Calculated properties

| compound | space group | case | functional | result |
|---|---|---|---|---|
| monoclinic HfNb₂Te₆ | C2/m, No. 12 | freestanding sheet, 1 monolayer | vdW-DF3-opt1 | electronic DOS in a window of about ±0.2 eV centered on the Fermi energy 0.728 states/eV per atom |
| monoclinic SrPb₂C₃O₉ | C2, No. 5 | - | AM05 | computed band gap 3.8 eV |
| (110)-oriented tetragonal Nb₃IrPt₂ surface | P4/mmm, No. 123 | slab thickness = 6.0 Å | r²SCAN | surface formation energy 2.6 J/m2 |
| TaNbMnRu3 | I4/mmm | - | MACE-MPA-0 (machine-learned potential) | bulk modulus B 212 GPa |